First-principles data

AgMnAs in P4/nmm, No. 129 by PBE (remark: doubtful) -> density of states within about 0.2 eV of the Fermi level 0.314 states/eV per atom